DFT results

crystal	system	functional	remark	principal ¹⁷⁷Hf hyperfine value (smallest in size) [MHz]	principal ¹⁷⁷Hf hyperfine value (middle in size) [MHz]	principal ¹⁷⁷Hf hyperfine value (largest in size) [MHz]
monoclinic hafnium oxide	substitutional Mo impurity at the Hf site (Mo(Hf)), charge -2, spin 1, about C1 symmetry, nucleus: Hf with 7 O at 2.03 to 2.25 Å, 3.16 Å from the atom with the most spin	hybrid DFT (HSE06)	hardly checked against measurements for such a metal; this charge is never the stable one; the isotropic part lacks core polarization	11.1	11.3	11.9